First-principles data

Hf₆S₁₀TeSe, 2D slab | LDA | ionization potential: 5.9 eV
K₄ZnP₂ [R3̄m], (112̄0) face, 14.1 Å thick film | LDA | ionization potential: 3.0 eV
ordered In₀.₇₅Ga₀.₂₅Te₀.₅Se₀.₅ [C2], (100) face, 8.2 Å thick film | HSE06 (remark: doubtful: the cells may differ in a second way, such as a distortion that only some of them made, so their differences needn't come from the stated change) | ionization potential: 5.3 eV
příbramite (copper antimony diselenide), (010) face, 8.1 Å thick film | PBE | ionization potential: 4.9 eV; vs lab value: CuSbSe2 (Pnma): ionisation energy 4.88 eV (hydrazine solution-processed film)
rutile GeO2 [P42/mnm], (001) surface, 7.3 Å film | r2SCAN | ionization potential: 7.3 eV
4H diamond (C) [P63/mmc], (0001) surface, 16.5 Å film, hydrogen-capped | PBEsol+D3(BJ) | ionization potential: 3.2 eV
wurtzite CdS [P63mc], (11-20) surface, 10.3 Å film | PBEsol | ionization potential: 6.1 eV; vs lab value: CdS (P63mc): ionisation energy 7.21 eV
Pb2SSe [R-3m], (11-20) surface, 4.3 Å film | PBE | ionization potential: 4.8 eV